First-principles data

the gas-phase ion-pair dissociation e⁻ + InCl2(PH3) → InCl(PH3)⁺ + Cl⁻ + e⁻ was studied in ωB97M-V//ωB97X-D3(BJ) (remark: not checked against measurements), where its 0 K thermochemical threshold energy equals 6.85 eV.

Within B2GP-PLYP-D3(BJ)//ωB97X-D3(BJ), the gas-phase EI fragmentation pathway Mo(C2H4)(CO)5 + e⁻ → [Mo(C2H4)(CO)4]⁺ + CO + 2e⁻ (remark: not checked against measurements) is found to have a 0 K thermochemical threshold energy of 9.45 eV.

the gas-phase ion-pair dissociation e⁻ + MgH(NH2) → Mg(NH2)⁺ + H⁻ + e⁻ was studied in ωB97M-V//ωB97X-D3(BJ) (remark: not checked against measurements), where its 0 K thermochemical threshold energy equals 9.33 eV.

Cl atom elimination from WF2Cl upon gas-phase electron capture to leave the WF2⁻ anion was studied in PBE0-D3(BJ)//ωB97X-D3(BJ) (remark: not checked against measurements; a ground state's spin is unsure), where its 0 K thermochemical threshold energy equals 3.16 eV.

Within ωB97M-V//ωB97X-D3(BJ), gas-phase dissociative attachment (e + RuF(OH) → OH + RuF⁻) (remark: not checked against measurements) is found to have a 0 K thermochemical threshold energy of 2.80 eV.

the gas-phase dissociative ionization e⁻ + AuMe3(PMe3) → AuMe3⁺ + PMe3 + 2 e⁻ was studied in ωB97M-V//ωB97X-D3(BJ) (remark: not checked against measurements), where its 0 K thermochemical threshold energy equals 10.02 eV.

the gas-phase dissociative electron attachment e⁻ + MeCp → C6H6 (SMILES CC1=CC=C[C]1) + H⁻ (parent molecule: methylcyclopentadienyl radical) was studied in CCSD(T)//ωB97X-D3(BJ) (remark: not checked against measurements), where its 0 K thermochemical threshold energy equals 4.13 eV.

Within r2SCAN-D4//ωB97X-D3(BJ), the gas-phase dissociative ionization e⁻ + nacnac → CH3NCCHC(CH3)NCH3⁺ + CH3 + 2 e⁻ (parent molecule: the neutral radical of the N,N'-dimethyl-2,4-pentanediiminato ligand) (remark: not checked against measurements) is found to have a 0 K thermochemical threshold energy of 8.81 eV.

Within CCSD(T)//ωB97X-D3(BJ), the gas-phase dissociative ionization e⁻ + Ru(OMe) → Ru + OCH3⁺ (rearranged) + 2 e⁻ (remark: not checked against measurements; an atom's spin-orbit lowering may be too small) is found to have a 0 K thermochemical threshold energy of 9.94 eV.

Within PBE0-D3(BJ)//ωB97X-D3(BJ), the NH2⁻ + IrCl2 fragmentation channel in DEA to gaseous IrCl2(NH2) (remark: not checked against measurements) is found to have a 0 K thermochemical threshold energy of 2.16 eV.

Within B2GP-PLYP-D3(BJ)//ωB97X-D3(BJ), the gas-phase dissociative ionization e⁻ + Zr(NH2)2(NMe2)2 → Zr(NH2)(NMe2)2⁺ + NH2 + 2 e⁻ (remark: not checked against measurements) is found to have a 0 K thermochemical threshold energy of 9.54 eV.

Within ωB97M-V//ωB97X-D3(BJ), the gas-phase EI fragmentation pathway InH(OH2) + e⁻ → [InH]⁺ + H2O + 2e⁻ (remark: not checked against measurements) is found to have a 0 K thermochemical threshold energy of 8.29 eV.

the gas-phase dissociative electron attachment e⁻ + Si(NMe2)(OMe) → Si(OMe) + NMe2⁻ was studied in B2GP-PLYP-D3(BJ)//ωB97X-D3(BJ) (remark: not checked against measurements), where its 0 K thermochemical threshold energy equals 3.49 eV.

Within r2SCAN-D4//ωB97X-D3(BJ), the gas-phase ion-pair dissociation e⁻ + SnH3Cl → SnH2Cl⁺ + H⁻ + e⁻ (remark: not checked against measurements) is found to have a 0 K thermochemical threshold energy of 10.29 eV.

Within ωB97M-V//ωB97X-D3(BJ), the gas-phase dissociative ionization e⁻ + GeH2F2 → GeHF2⁺ + H + 2 e⁻ (remark: not checked against measurements) is found to have a 0 K thermochemical threshold energy of 12.45 eV.

dissociative ionization of gas-phase PHCl2 by electron impact to give PCl2⁺ + H + 2e⁻ was studied in r2SCAN-D4//ωB97X-D3(BJ) (remark: not checked against measurements), where its 0 K thermochemical threshold energy equals 11.58 eV.